First-principles data

- Y$_5$AuSe$_4$ (I4/m): hybrid DFT (HSE06) theoretical energy gap 0.00 eV
- Ag5Cu2 (C2/m), (100) surface, 14.2 Å film: N12 theoretical energy gap 0.00 eV
- Cd2OSe (Cmc21), (110) surface, 3.6 Å film: DFT (PBEsol) theoretical energy gap 1.84 eV
- K3RbNa2Ir2Br12 (Cm): hybrid DFT (HSE06) theoretical energy gap 3.18 eV